{"compound": "BeB9O13(OH)3", "space_group": "P1", "method": "DFT (r2SCAN)", "bulk elastic modulus [GPa]": 149}
{"compound": "RuV2O5", "space_group": "P-1", "method": "r²SCAN+U", "average volume per atom [Å^3/atom]": 10.4}
{"compound": "SrCa2BiN3", "space_group": "P2_1/m", "method": "DFT (r2SCAN)", "average volume per atom [Å^3/atom]": 21.6}
{"compound": "Ba2BiCoO5", "space_group": "P21", "method": "r²SCAN+U", "magnetic moment per atom [μB/atom]": 0.00}
{"compound": "Sc6Ge", "space_group": "C2/m", "method": "DFT (r2SCAN)", "heat of formation [eV atom⁻¹]": -0.28}
{"compound": "K3Mg3Mn2Zn7P9", "space_group": "P3m1", "method": "DFT (r2SCAN)", "average volume per atom [Å^3/atom]": 20.7}
{"compound": "delafossite AgAlO2", "space_group": "R-3m", "method": "DFT (r2SCAN)", "density ρ [g/cm3]": 6.29, "E_compound − E_competing phases [meV atom⁻¹]": -59, "cohesive energy per atom [eV atom⁻¹]": 5.22}
{"compound": "Sr2TiReO6", "space_group": "P4/mcc", "method": "DFT (r2SCAN)", "site magnetic moment (max.) [μ_B]": 1.06, "net magnetization [T]": 0.00, "lowest energy among non-FM spin configurations, referenced to FM [meV per magnetic atom]": -362.3}
{"compound": "spinel Ni2GeO4", "method": "r²SCAN+U", "E(lowest collinear) − E(spin spiral) [meV per magnetic atom]": 0.8, "spin-spiral twist rate q [° per nm]": 344, "pitch length of the magnetic spiral [Å]": 10, "departure from collinearity between the closest mutually rotated neighbouring moments in the spiral [deg]": 71}
{"compound": "LaFeAlGe2", "space_group": "P3m1", "method": "DFT (r2SCAN)", "magnetic moment per atom [μB/atom]": 0.00}
{"compound": "VSe", "space_group": "R-3m", "method": "r²SCAN+rVV10", "density ρ [g/cm3]": 5.80, "E_compound − E_competing phases [meV atom⁻¹]": 119, "cohesive energy per atom [eV atom⁻¹]": 4.76}
{"compound": "scheelite ScPO4", "method": "DFT (r2SCAN)", "modulus of rigidity [GPa]": 84, "Young's modulus of elasticity [GPa]": 219}
{"compound": "AuF4", "space_group": "P2_1/c", "method": "r²SCAN+rVV10", "modulus of rigidity [GPa]": 12, "Young's modulus of elasticity [GPa]": 32}
{"compound": "Al2VSe4", "space_group": "P-3m1", "method": "r²SCAN+rVV10", "calculated bandgap [eV]": 0.89}
{"compound": "CsSrBSe3", "space_group": "P2_13", "system": "no spin", "method": "r²SCAN+rVV10", "density ρ [g/cm3]": 3.55, "cohesive energy per atom [eV atom⁻¹]": 4.12}
{"compound": "WRh3As5", "space_group": "P21/m", "method": "r²SCAN+rVV10", "average volume per atom [Å^3/atom]": 16.8}
{"compound": "In2RuO5", "space_group": "C2/c", "method": "DFT (r2SCAN)", "magnetic moment per atom [μB/atom]": 0.00}
{"compound": "MnZrF8", "space_group": "Cmmm", "method": "DFT (r2SCAN)", "average volume per atom [Å^3/atom]": 12.2}
{"compound": "CuSi2N3", "space_group": "Cmc2_1", "method": "DFT (r2SCAN)", "calculated E_g^dir [eV]": 2.32}
{"compound": "Lu2RuO5", "space_group": "P2_1/c", "method": "DFT (r2SCAN)", "average volume per atom [Å^3/atom]": 11.8}
{"compound": "In2MoO5", "space_group": "Cmcm", "method": "r²SCAN+U", "density ρ [g/cm3]": 6.04, "E_compound − E_competing phases [meV atom⁻¹]": 91}
{"compound": "γ-MoC", "method": "DFT (r2SCAN)", "average volume per atom [Å^3/atom]": 10.3}
{"compound": "TaMoCo4Zn2", "space_group": "P4/mmm", "method": "DFT (r2SCAN)", "bulk elastic modulus [GPa]": 201}
{"compound": "NiPd13Cu18", "space_group": "Fm-3m", "method": "DFT (r2SCAN)", "remark": "the magnetic order is undecided", "site magnetic moment (max.) [μ_B]": 0.34, "net magnetization [T]": 0.01, "abs(P(E_F)) [%]": 16}
{"compound": "Ge3SiO8", "space_group": "Cmmm", "method": "DFT (r2SCAN)", "Debye sound velocity [km s⁻¹]": 5.82, "maximum speed of sound in any direction [km s⁻¹]": 10.39, "minimum sound velocity over all directions [km s⁻¹]": 3.78, "polycrystalline specific acoustic impedance ρv_L [MRayl]": 53.1, "minimum lattice thermal conductivity at 300 K (Cahill model) [W m-1 K-1]": 1.69}
{"compound": "epsilon-TaN", "space_group": "P-62m", "experiment": "density 14.1 g/cm³ (hexagonal, directly measured, not X-ray density), cohesive energy 7.8 eV per atom (hexagonal, atomization enthalpy at 298 K, thermochemical cycle)", "method": "DFT (r2SCAN)", "density ρ [g/cm3]": 14.25, "E_compound − E_competing phases [meV atom⁻¹]": -108, "cohesive energy per atom [eV atom⁻¹]": 7.73, "density of states at the Fermi level [per eV per atom]": 0.08}
{"compound": "Cs9(CN)2Cl7", "space_group": "P31m", "method": "diffusion Monte Carlo on cohesion (with LDA's fixed nodes, against r²SCAN)", "DMC correction to E_coh [eV atom⁻¹]": 0.09}
{"compound": "RbSrSi2NH6F22", "space_group": "P1", "method": "DFT (r2SCAN)", "average volume per atom [Å^3/atom]": 12.9}
{"compound": "NbCr2C2", "space_group": "P6_3/mmc", "method": "DFT (r2SCAN)", "heat of formation [eV atom⁻¹]": -0.19}
{"compound": "CoSn2O6", "space_group": "P21212", "method": "r²SCAN+U+rVV10", "calculated E_g^dir [eV]": 0.84}
{"compound": "Mg4VO5", "space_group": "I4/mmm", "method": "DFT (r2SCAN)", "modulus of rigidity [GPa]": 129, "Young's modulus of elasticity [GPa]": 310}
{"compound": "V2O5", "space_group": "P-62m", "method": "r²SCAN+rVV10", "magnetic moment per atom [μB/atom]": 0.00}